Calculations on Bi migration by the vacancy mechanism in NbB2 (P6/mmm) (on Nb's site, paired with a vacancy of Nb) with PBEsol on r²SCAN geometries (remark: not checked against measurements; activation energies built on it missed their lab check) yield an in-plane migration barrier, (001) plane of 6.05 eV, an upper bound on the barrier to 3D long-range migration, E_m of 8.03 eV and a highest saddle-point energy for solute jumps, relative to the most stable solute–vacancy pair of 2.15 eV.